crystal, theory, remark, ΔE of reaction with adsorbates at infinite separation [eV]
dissociation of adsorbed CH3CHCH into adsorbed CH3CCH and H on Ru(10-11), rev-vdW-DF2, not checked against measurements, -0.66